Simulation summary

With MACE-MPA-0 (machine-learned potential), we obtain for ordered Mg0.5Zn0.5Te (#160) an elastic modulus C44 of 13.26 GPa.
With r²SCAN, we obtain for ordered Ga0.75Al0.25N (#8) a mean atomic volume of 11.2 Å^3/atom.
Experiment gives NiTi (Pm-3m) a density of 6.45 g/cm³ (high-temperature phase, Nitinol, near-equiatomic) and a = 3.01 Å (A2, probably ordered as B2 type). With PBE, we obtain for CsCl-type NiTi a volumetric mass density of 6.490 g/cm^3, an average distance from each atom to its closest neighbor of 2.607 Å, a lattice parameter a of 3.010 Å and an average of the 8 shortest interatomic distances from the Ti site of 2.607 Å.
With LDA, we obtain for a 2D sheet of SnSSe an E_vac − E_CBM of 5.31 eV.